a free-standing (001) film of 6 cation layers cut from tetragonal (P42/nmc) Hf0.5Zr0.5O2, indexed on a 3.6 × 3.6 × 5.2 Å cell, Hf and Zr in alternate planes, with 1 × (O replaced by NH) on each face per 26 Å² cell / r2SCAN on r2SCAN+rVV10 geometries (remark: not checked against measurements; it may have no barrier to the lower form; only metastable) / surface energy (mean of both faces, relative to the crystal and free NH3 and H2O at 0 K): 2.10 J/m2 / total energy referenced to the monoclinic (P21/c) bulk crystal and isolated NH₃ and H₂O at T = 0 K: 672.9 meV per cation
substrate-free HfO₂ film 6 cation layers thick, cut parallel to the (010) plane of the non-polar Pbcn crystal, indexed in a 4.9 × 5.7 × 5.2 Å basis, double-sided H₂O adsorption, 2 per side per 25 Å² cell / LDA on r2SCAN+rVV10 geometries (remark: the same calculation in r2SCAN+rVV10 missed its lab check; it may have no barrier to the lower form; only metastable) / surface energy (mean of both faces, relative to the crystal and free H2O at 0 K): -0.51 J/m2 / binding energy per adsorbed H₂O relative to the pristine film (negative for favorable binding): -1.695 eV